First-principles data

| Formula | Space group | Method | Remark | Result |
|---|---|---|---|---|
| monoclinic XeF4(10-2)/cubic GaN(110) | - | r2SCAN+rVV10 | - | ideal work of separation 2.31 J m-2; shortest film–substrate distance 1.47 angstrom; interface dipole (ID) 2.12 eV |
| orthorhombic InBr(010)/tetragonal SnF4(001) | - | r2SCAN+rVV10 | - | ideal work of separation 0.263 J m-2; shortest film–substrate distance 2.64 angstrom; interface dipole (ID) -2.46 eV |
| CaEuAgSi3 | Fmmm | r²SCAN | - | work of adhesion W_ad on Al(001) (r2SCAN) 1.20 J m-2; adhesion-to-cohesion ratio for contact with aluminum (001) at the r²SCAN level 0.561 |
| cubic K2Pt(111) covered by body-centered cubic K(110), coincidence cell 2 | - | r2SCAN+rVV10 with HSE06 band edges | this method failed a lab check: a barrier's change between two metals on one substrate | n-SBH 0.148 eV; p-SBH 1.68 eV |